compound & space group & method & formation energy [eV/atom] \\
\hline
Zr4S5O3 & Pm & SevenNet-l3i5 (machine-learned potential) & -2.02 \\
Pd$_3$Pt$_5$Se$_8$ & P1, no. 1 & PBEsol & -0.30 \\